compound & symmetry & case & functional & remark & ΔE_sub [eV] \\
\hline
paraelectric SbSI & Pnma & Sn substituting for Sb, 1 in 8 & r2SCAN+rVV10 & doubtful: it includes the strain energy of another functional's geometry & 0.22 \\